When the (101) face of Ir2Cu (#140) (film 7.1 angstroms in thickness) is calculated with RPBE, the workfunction is 4.54 eV. We ran DFT-LDA on the (101) face of L10 NiCu (#123) (film 12.0 angstroms in thickness) and found that its workfunction is 5.39 eV. When the (11-20) face of AgAl (#166) (film 8.8 angstroms in thickness) is calculated with optB88-vdW, the workfunction is 4.57 eV. We ran DFT-LDA on the (110) face of rocksalt TiC (film 9.2 angstroms in thickness) and found that its workfunction is 4.11 eV. Experimentally, it has a work function of 3.7 eV ((110) face). We ran DFT (PBE) on the (110) face of VGeSi (#22) (film 8.2 angstroms in thickness) and found that its workfunction is 4.31 eV. We ran DFT (PBE) on the (101) face of CuAl2-type Fe2B (film 4.8 angstroms in thickness) and found that its workfunction is 3.95 eV. In experiments on Fe2B (I4/mcm), the work function is 3.3 eV. We ran LAK on the (001) face of face-centered cubic Yb (film 16.1 angstroms in thickness) and found that its workfunction is 2.64 eV. In experiments on Yb (Fm-3m), the work function is 2.59 eV (photoelectric). We ran DFT (PBEsol) on the (010) surface of Hf2W2N5 (C2/m) (6.4 Å film) and found that its workfunction is 2.95 eV. When the (11-20) surface of InGaN2 (R-3m) (9.4 Å film) is calculated with DFT (PBE), the workfunction is 4.62 eV. When the (010) face of Nb2AsP (#44) (film 5.1 angstroms in thickness) is calculated with DFT (PBE), the workfunction is 4.40 eV. We ran RPBE on the (100) face of tetragonal SnP (film 11.5 angstroms in thickness) and found that its workfunction is 4.68 eV. When the (100) face of CaMnCoP2 (#119) (film 7.6 angstroms in thickness) is calculated with rev-vdW-DF2 (remark: doubtful), the workfunction is 4.34 eV. When a film with its surfaces parallel to the (10-10) planes of TaNbN2 (film thickness ~10 Å) is calculated with DFT-LDA, the workfunction is 4.49 eV. We ran DFT (PBEsol) on the (10-11) face of Gd2O2Se (#164) (film 9.0 angstroms in thickness) and found that its workfunction is 1.90 eV. When the (11-20) face of Ti3Pt3Ge2Si (#156) (film 6.3 angstroms in thickness) is calculated with DFT (PBE), the workfunction is 4.26 eV. We ran DFT (PBE) on the (11-20) face of PtHg2GaPb2 (#166) (film 7.1 angstroms in thickness) and found that its workfunction is 4.01 eV. When the (001) face of rutile IrO2 (film 4.7 angstroms in thickness) is calculated with DFT (PBEsol), the workfunction is 4.85 eV. We ran DFT-LDA on the (11-20) face of FeCoNi (#156) (film 4.9 angstroms in thickness) and found that its workfunction is 4.29 eV. When a sheet of HfVS4 (P2/m) (2 layers) is calculated with PBE+D3(BJ), the workfunction is 5.87 eV. We ran DFT (PBEsol) on the (0001) surface of Ta2MoCo9 (R-3m) (6.1 Å film) and found that its workfunction is 5.05 eV. We ran DFT (PBE) on a two-dimensional structure of NbSe2 (#194) (1-layer) and found that its workfunction is 4.96 eV. When the (001) surface of PtNi2 (Immm) (11.6 Å film) is calculated with DFT (PBEsol), the workfunction is 4.66 eV. When a film with its surfaces parallel to the (0001) planes of Co (thickness of about 14 Å, with substitution of the outermost Co by Fe) is calculated with vdW-DF-C09, the workfunction is 4.88 eV. When the (110) face of Fe2CoNi (#47) (film 6.2 angstroms in thickness) is calculated with DFT (PBEsol), the workfunction is 4.77 eV. We ran r2SCAN meta-GGA on the (010) face of TiWSi4 (#38) (film 10.0 angstroms in thickness) and found that its workfunction is 4.65 eV. We ran DFT (PBE) on the (110) face of CaHfIrZn (#216) (film 4.7 angstroms in thickness) and found that its workfunction is 2.12 eV. When the (010) surface of TaWO4 (Cmmm) (3.6 Å film) is calculated with DFT (PBE), the workfunction is 5.06 eV. When the (110) face of MnNiAl2 (#123) (film 9.9 angstroms in thickness) is calculated with r2SCAN meta-GGA, the workfunction is 4.58 eV. We ran DFT (PBE) on the (010) face of Ta3CN2 (#40) (film 4.5 angstroms in thickness) and found that its workfunction is 4.57 eV. We ran DFT (PBE) on the (100) face of WGeSi (#129) (film 9.8 angstroms in thickness) and found that its workfunction is 4.75 eV. We ran rSCAN on the (0001) face of TaGe2 (#180) (film 13.6 angstroms in thickness) and found that its workfunction is 4.52 eV. When the (001) face of BaNi2As2 (#12) (film 11.9 angstroms in thickness) is calculated with DFT (PBEsol), the workfunction is 4.06 eV.